{"compound": "Bi8Ru2Ti18CsO", "space_group": "P-3m1", "system": "face: (0 0 1)", "method": "r2SCAN+rVV10, with faces that a learned potential relaxed and DFT didn't", "formation energy of a 5 nm particle, from slabs that a learned potential relaxed and DFT didn't [eV per atom]": -0.283}
{"compound": "InCuF6", "space_group": "R-3", "method": "HSE06+D3", "magnetic moment [μB per atom]": 0.00}
{"compound": "(110)-oriented Li2S surface", "space_group": "P42/mnm", "method": "r2SCAN", "surface energy [J/m²]": 0.42}
{"compound": "(100)-oriented Ag2S surface", "space_group": "Cmcm", "method": "r2SCAN", "surface energy [J/m²]": 0.42}